We ran r²SCAN+rVV10 on the neutral Al vacancy in AlGa₂N₃ [Cmc2₁] (Al-rich conditions) and found that its E_f is 9.62 eV.